Within r2SCAN meta-GGA, hexagonal AsC2PTa4 (No. 187) is found to have an enthalpy of formation of -0.75 eV/atom.